Within rev-vdW-DF2, Ga₂YBN₄ (P3m1, #156) is found to have a volume per atom of 10.9 Å³/atom.
Within PBE, Hf₂CoNi₃Si₄ (C222, #21) (+0.75% biaxial strain in the (001) plane) is found to have a N(E) within ~0.2 eV of E_F of 0.552 states/eV per atom, a spin polarization P close to the Fermi level of 3.47 %, a maximum spin magnetic moment on a single atom of 0.595 Bohr magnetons, an E(ε) − E(0) of 1.451 meV atom⁻¹ and a mean in-plane normal stress in the tension-positive convention of 2.404 GPa.
A two-dimensional crystal of GaSBr (+1% biaxial strain in its plane) was studied in PBEsol, where its hole conductivity effective mass (directional harmonic mean) equals 0.444 mₑ, its E(ε) − E(0) equals 1.449 meV atom⁻¹ and its average in-plane stress σ_2D (+ tensile, − compressive) equals 0.913 N/m.
AgGaS₂ (Amm2, #38) was studied in PET-OMAD-S (machine-learned potential), where its energy relative to the ordered I4̄2d structure equals 134.3 meV atom⁻¹.